Within GGA-PBEsol, rhombohedral As2Na4Zn (#166) is found to have an electron effective mass of 0.15 m_e. Within vdW-DF2, orthorhombic S5Sn4Sr (#71) (remark: doubtful) is found to have an electron effective mass of 0.43 m_e. Within mTASK, monoclinic gallium antimonate (GaSbO4) (#14) is found to have an electron effective mass of 0.28 m_e. trigonal Ag2CaSe2 (#164) was studied in GGA-PBEsol, where its electron effective mass equals 0.08 m_e. Within r2SCAN+rVV10, monoclinic GaI4Y (#12) (remark: doubtful) is found to have an electron effective mass of 0.88 m_e. rhombohedral AlBi2O6Sc (#146) was studied in r²SCAN, where its electron effective mass equals 0.51 m_e. orthorhombic AlAsCd2N4 (#31) was studied in GGA-PBEsol, where its electron effective mass equals 0.17 m_e. Within r²SCAN, monoclinic ordered AgBS1.5Se0.5 (#5) is found to have an electron effective mass of 0.37 m_e.